According to HSE06//r²SCAN+rVV10, an initially bare α-Al2O3(0001) slab carrying 7.3 adsorbed HF per nm² (1.37 nm² surface cell) (remark: a rebuilt layer, which a real surface needn't reach) has a shift of the vacuum level from the unmodified surface (against the potential deep in the slab) of 1.57 eV.

At the ωB97X-D3(BJ) level, gaseous AlMe2Et⁻ (doublet, anion of: ethyldimethylaluminium) (remark: the ion is at best metastable) shows a Hirshfeld charge on the Al atom of 0.07 e, a Hirshfeld charge on each methyl ligand of -0.35 e, a Hirshfeld charge on the ethyl ligand of -0.36 e, a Hirshfeld spin population on the Al atom of 0.76, a Hirshfeld spin population on each methyl ligand of 0.08 and a Hirshfeld spin population on the ethyl ligand of 0.08.

According to optB88-vdW//r²SCAN+rVV10, the reaction H2 → H* + H* (on the surface's metal atoms) on bare TiN(100) surface (1.16 nm² supercell) (remark: r2SCAN+rVV10 missed its lab check on barriers) has an activation barrier (from the adsorbed state) of 1.26 eV and a transition-state energy (relative to the separated reactants) of 1.13 eV.

At the HSE06 level, stage-1 LiC6 (remark: not checked against measurements) shows a product ρλ of resistivity and mean free path (constant mean free path, along a) of 9.54 ×10⁻¹⁶ Ω m², a product ρλ of resistivity and mean free path (constant mean free path, along c) of 39.2 ×10⁻¹⁶ Ω m² and a product ρλ of resistivity and mean free path (constant mean free path, averaged over directions) of 12.8 ×10⁻¹⁶ Ω m².

At the r²SCAN+rVV10 level, the reaction O-H* + O-Ta(NMe2)4* → (O)2Ta(NMe2)3* + HNMe2 (later ligand exchange; following O-H* + Ta(NMe2)5 → O-Ta(NMe2)4* + HNMe2; the grafted Ta is bonded to two O of the surface) on OH-covered a-InGaZnO4 with 6.9 OH nm⁻² (1.16 nm² surface cell) (remark: not checked against measurements; one patch of a glass that a learned potential made) shows a reaction energy (to the separated products) of 1.59 eV, a reaction energy (to the adsorbed products, before desorption) of 0.61 eV and a desorption energy of the gaseous product of 0.98 eV.

According to transition-state theory on optB88-vdW//r²SCAN+rVV10, the reaction SiH3(NiPr2) → SiH2(NiPr2)* + H* (SiH3(NiPr2) = (diisopropylamino)silane) at a full inhibitor layer of (dimethylamino)trimethylsilane (bound by SiMe3(NMe2) → SiC5H14N* + ½ H2; 2.0 per nm²) on bare Mo(110) (1.54 nm² cell, gas at 10 Pa) (remark: not checked against measurements; an upper limit; the inhibitors move aside, over an unknown barrier; with estimated vibrations) has a log10 of the reaction probability per collision (250 °C) of 0.0.

According to r²SCAN-D4//ωB97X-D3(BJ), gaseous InMe3(PMe3) (name: trimethyl(trimethylphosphine)indium) (remark: not checked against measurements; the ion is at best metastable; a dipole-bound anion wouldn't show in this basis) has an adiabatic electron affinity (the anion is in loosely held pieces) of -0.17 eV.

According to PBEsol, the C11b-phase WSi2 bicrystal boundary of symmetric tilt type, with grain boundary plane (113) and rotation axis [1-10] (remark: not checked against measurements) has a grain boundary energy of 2.094 J/m².

According to r2SCAN, the hydrogen interstitial in RhSi in Pnma (lowest-energy site, H coordinated by 3 Rh and 3 Si) has a shortest H-Rh distance of 1.79 Å, a shortest H-Si distance of 2.27 Å and a distance of H from the nearest ideal Rh site of 1.80 Å.

According to HSE06 on r²SCAN geometries, a Ga atom (bonded to 4 O; 3.33 Å from the defect) at an O vacancy holding one H (charge -1; as H on metal; the missing O was bonded to 2 Ga and 1 Zn; nearest metals Ga at 1.4 Å, Zn at 1.5 Å, Ga at 2.1 Å, Zn at 3.1 Å and Ga at 3.3 Å) in amorphous Ga-Zn mixed oxide with a molar Ga-to-Zn ratio of 2:1 (remark: such values missed their lab check; a learned potential made the glass; metals trap two of the electrons, and in HSE06 such forms are almost never as stable as charge +1; the sign means little, as η is near 1) has a quadrupole coupling C_Q of ⁷¹Ga of -14.1 MHz.

At the r²SCAN+rVV10 level, one Rh atom on defective free-standing monolayer 1H-MoS2 (a single V_S in the upper face) under 2% biaxial tension (at the site where it settles coming from above) (remark: this method missed its lab check) shows a height above the sheet's mid-plane of 1.79 Å.

At the HSE06-D3//r²SCAN+rVV10 level, AlMe2Cl adsorbed on bare β-Si3N4(0001) (adsorbed without dissociation, 0.67/nm²) (remark: not checked against measurements; the surface is metastable, as it has a lower form; at best metastable, as a reacted form is lower in r2SCAN+rVV10) shows an adsorption energy (against half a free [AlMe2Cl]2 molecule) of -3.72 eV.